Calculated properties

## Cu(CH3NC(CH3)NCH2) adsorbed on Al/Cu-terminated η2-CuAl(001) (axes b < c < a)
rev-vdW-DF2 results
net adsorbate charge (Bader partitioning of the electron density): -1.85 e
adsorbate-induced work function change, one adsorbate per 1.23 nm²: -0.64 eV
highest harmonic wavenumber of the adsorbate: 3077 cm⁻¹